First-principles data

At the DFT-r2SCAN level, Ta_i in sapphire (Al2O3) (charge state +3) shows a Bader charge of Al (one atom 3.7 Å from the defect's centre) of 2.36 e.